Simulation summary

At the HSE06 on r2SCAN geometries level, an In atom (neighbours O at 1.98, 1.99, 2.08 and 2.10 Å; nearest metal In at 3.20 Å; 5.45 Å from the defect) at an O vacancy holding one H (charge 0; as H on metal; the missing O was bonded to 2 In and 1 Ga; nearest metals Ga at 2.1 Å, In at 2.4 Å, In at 2.8 Å, In at 3.2 Å and In at 3.5 Å) in amorphous phase of In-Ga-Zn-O with 10:1:1 cation stoichiometry (remark: a learned potential made the glass; it may ionize in a larger cell; this form is never the stable one in HSE06) shows a s contribution to the local spin moment in the PAW sphere of 0.004 electrons, a p-electron spin moment of the atom within its PAW sphere of 0.000 electrons and a d spin density integrated over the atom's PAW sphere of 0.000 electrons. According to HSE06 on r2SCAN geometries, an O atom (neighbours Zn at 1.99 Å (which has 4 O), Zn at 2.01 Å (4 O), In at 2.01 Å (3 O); 3.89 Å from the defect) at an O vacancy holding one H (charge 0; as H on metal; the missing O was bonded to 1 In and 2 Zn; nearest metals Zn at 1.6 Å, In at 2.1 Å, Zn at 2.3 Å, In at 2.9 Å and Zn at 3.4 Å) in amorphous In-Zn-O with In:Zn = 1:1 (remark: a learned potential made the glass; this form is never the stable one in HSE06) has a s contribution to the local spin moment in the PAW sphere of 0.003 electrons and a p-electron spin moment of the atom within its PAW sphere of 0.066 electrons. According to LAK on r2SCAN geometries, a Zn atom (neighbours O at 1.96, 1.99, 2.04 and 2.18 Å; nearest metal Ga at 2.85 Å; 5.02 Å from the defect) at an O vacancy (charge +1; the missing O was bonded to 1 In and 2 Ga; nearest metals In at 1.4 Å, Ga at 2.0 Å, Ga at 2.4 Å, In at 3.3 Å and Zn at 3.5 Å) in amorphous phase of In-Ga-Zn-O with 2:3:1 cation stoichiometry (remark: a learned potential made the glass; this form is never the stable one in HSE06) has a s contribution to the local spin moment in the PAW sphere of 0.001 electrons, a p-electron spin moment of the atom within its PAW sphere of 0.001 electrons and a d spin density integrated over the atom's PAW sphere of 0.001 electrons. According to HSE06 on r2SCAN geometries, an In atom (neighbours O at 2.05, 2.07, 2.18, 2.29 and 2.31 Å; nearest metal Ga at 3.11 Å; 2.08 Å from the defect) at an O vacancy holding one H (charge 0; as H on metal; the missing O was bonded to 1 In, 1 Ga and 2 Zn; nearest metals Ga at 2.0 Å, In at 2.1 Å, Zn at 2.1 Å, Ga at 2.9 Å and Zn at 3.3 Å) in amorphous InGaZnO4 (cooled at 3 K/ps) (remark: a learned potential made the glass; this form is never the stable one in HSE06) has a s contribution to the local spin moment in the PAW sphere of 0.026 electrons, a p-electron spin moment of the atom within its PAW sphere of 0.031 electrons and a d spin density integrated over the atom's PAW sphere of 0.017 electrons. According to LAK on r2SCAN geometries, a Zn atom (neighbours O at 1.92, 1.95 and 2.04 Å; nearest metal Zn at 2.66 Å; 1.81 Å from the defect) with the most spin in its sphere at an O vacancy holding one H (charge 0; as H on metal; the missing O was bonded to 4 Zn; nearest metals Zn at 1.5 Å, Zn at 1.6 Å, Zn at 1.8 Å, Zn at 2.4 Å and Zn at 3.5 Å) in amorphous Ga-Zn oxide (Ga:Zn = 1:2) (remark: a learned potential made the glass; this form is never the stable one in HSE06) has a s contribution to the local spin moment in the PAW sphere of 0.087 electrons, a p-electron spin moment of the atom within its PAW sphere of 0.081 electrons and a d spin density integrated over the atom's PAW sphere of -0.006 electrons. At the HSE06 on r2SCAN geometries level, an O atom (neighbours Ga at 1.87 Å (which has 5 O), Ga at 1.91 Å (3 O), Zn at 1.98 Å (4 O); 2.33 Å from the defect) at an O vacancy holding one H (charge 0; as H on metal; the missing O was bonded to 2 Ga and 2 Zn; nearest metals Ga at 1.7 Å, Ga at 1.9 Å, Zn at 2.2 Å, Zn at 2.4 Å and Zn at 3.5 Å) in amorphous Ga-Zn oxide (Ga:Zn = 1:1) (remark: a learned potential made the glass; this form is never the stable one in HSE06) shows a s contribution to the local spin moment in the PAW sphere of 0.005 electrons and a p-electron spin moment of the atom within its PAW sphere of 0.050 electrons. At the HSE06 on r2SCAN geometries level, a Ga atom (neighbours O at 1.88, 1.92, 1.99 and 2.00 Å; nearest metal Ga at 2.91 Å; 1.65 Å from the defect) with the most spin in its sphere at an O vacancy (charge +1; the missing O was bonded to 2 Ga and 1 Zn; nearest metals Ga at 1.6 Å, Zn at 1.8 Å, Ga at 3.1 Å, Zn at 3.3 Å and Ga at 3.5 Å) in amorphous Ga-Zn-O with Ga:Zn = 2:1 (remark: a learned potential made the glass; this form is never the stable one in HSE06) shows a s contribution to the local spin moment in the PAW sphere of 0.120 electrons, a p-electron spin moment of the atom within its PAW sphere of 0.085 electrons and a d spin density integrated over the atom's PAW sphere of 0.009 electrons. At the LAK on r2SCAN geometries level, an H atom (neighbours In at 2.01 Å (which has 5 O), In at 2.25 Å (4 O), In at 2.28 Å (4 O); nearest O at 2.65 and 2.74 Å) at an O vacancy holding one H (charge 0; as H on metal; the missing O was bonded to 3 In and 1 Zn; nearest metals In at 2.0 Å, In at 2.1 Å, In at 2.4 Å, Zn at 2.5 Å and Zn at 3.5 Å) in amorphous In-Ga-Zn oxide (In:Ga:Zn = 2:1:1) (remark: a learned potential made the glass; it may ionize in a larger cell; this form is never the stable one in HSE06) shows a s contribution to the local spin moment in the PAW sphere of 0.039 electrons. According to LAK on r2SCAN geometries, an In atom (neighbours O at 2.03, 2.09, 2.13 and 2.24 Å; nearest metal In at 2.90 Å; 2.02 Å from the defect) at an O vacancy with one H 3.4 Å away (charge 0; as H on metal; the missing O was bonded to 2 In and 1 Ga; the metals nearest to the vacant site are In at 2.0 Å, In at 2.1 Å, In at 3.4 Å, In at 3.5 Å and In at 3.7 Å) in amorphous In-Ga-O with In:Ga = 3:1 (remark: a learned potential made the glass; this form is never the stable one in HSE06) has a s contribution to the local spin moment in the PAW sphere of 0.050 electrons, a p-electron spin moment of the atom within its PAW sphere of 0.058 electrons and a d spin density integrated over the atom's PAW sphere of 0.012 electrons. At the LAK on r2SCAN geometries level, an In atom (neighbours O at 2.02, 2.04, 2.29, 2.30 and 2.31 Å; nearest metal Zn at 3.11 Å; 5.12 Å from the defect) at an O vacancy with one H 2.7 Å away (charge 0; as H on metal; the missing O was bonded to 3 In; the metals nearest to the vacant site are In at 1.7 Å, Zn at 2.4 Å, In at 2.5 Å, Zn at 2.5 Å and Zn at 3.2 Å) in amorphous In-Zn oxide (In:Zn = 2:1) (remark: a learned potential made the glass; the structure isn't a minimum in HSE06; it may ionize in a larger cell; this form is never the stable one in HSE06) shows a s contribution to the local spin moment in the PAW sphere of 0.001 electrons, a p-electron spin moment of the atom within its PAW sphere of 0.000 electrons and a d spin density integrated over the atom's PAW sphere of 0.000 electrons. According to HSE06 on r2SCAN geometries, an H atom (neighbours Ga at 1.58 Å (which has 4 O), Zn at 2.09 Å (4 O); nearest O at 2.66 and 2.70 Å) at an O vacancy with one H 3.6 Å away (charge 0; as H on metal; the missing O was bonded to 1 Ga and 3 Zn; the metals nearest to the vacant site are Zn at 1.4 Å, Ga at 1.8 Å, Ga at 3.2 Å, Zn at 3.4 Å and Ga at 3.6 Å) in amorphous phase of In-Ga-Zn-O with 1:3:2 cation stoichiometry (remark: a learned potential made the glass; this form is never the stable one in HSE06) has a s contribution to the local spin moment in the PAW sphere of 0.000 electrons. According to HSE06 on r2SCAN geometries, an In atom (neighbours O at 2.06, 2.09, 2.11, 2.23 and 2.23 Å; nearest metal Ga at 3.00 Å; 3.19 Å from the defect) at an O vacancy with one H 3.5 Å away (charge 0; as H on metal; the missing O was bonded to 1 Ga and 3 Zn; the metals nearest to the vacant site are Zn at 1.6 Å, Zn at 2.0 Å, Zn at 2.0 Å, Zn at 2.2 Å and Zn at 3.2 Å) in amorphous In-Ga-Zn oxide (In:Ga:Zn = 2:1:3) (remark: a learned potential made the glass; this form is never the stable one in HSE06) has a s contribution to the local spin moment in the PAW sphere of 0.003 electrons, a p-electron spin moment of the atom within its PAW sphere of 0.004 electrons and a d spin density integrated over the atom's PAW sphere of 0.004 electrons. According to HSE06 on r2SCAN geometries, a Ga atom (neighbours O at 1.81, 1.82 and 1.86 Å; nearest metal Ga at 2.85 Å; 1.35 Å from the defect) at an O vacancy with one H 3.4 Å away (charge 0; as H on metal; the missing O was bonded to 2 Ga and 1 Zn; the metals nearest to the vacant site are Ga at 1.3 Å, Ga at 2.0 Å, Zn at 2.6 Å, Zn at 3.1 Å and Zn at 3.4 Å) in amorphous phase of In-Ga-Zn-O with 1:1:2 cation stoichiometry (remark: a learned potential made the glass; this form is never the stable one in HSE06) has a s contribution to the local spin moment in the PAW sphere of 0.022 electrons, a p-electron spin moment of the atom within its PAW sphere of 0.059 electrons and a d spin density integrated over the atom's PAW sphere of 0.018 electrons. According to HSE06 on r2SCAN geometries, an O atom (neighbours Ga at 1.91 Å (which has 5 O), Ga at 2.14 Å (3 O), In at 2.16 Å (5 O), In at 2.26 Å (5 O); 3.78 Å from the defect) at an O vacancy holding one H (charge 0; as H on metal; the missing O was bonded to 2 Ga and 1 Zn; nearest metals Ga at 1.7 Å, Ga at 1.9 Å, Zn at 2.6 Å, Ga at 3.0 Å and Ga at 3.2 Å) in amorphous phase of In-Ga-Zn-O with 1:2:1 cation stoichiometry (remark: a learned potential made the glass; it may ionize in a larger cell; this form is never the stable one in HSE06) has a s contribution to the local spin moment in the PAW sphere of 0.008 electrons and a p-electron spin moment of the atom within its PAW sphere of 0.039 electrons.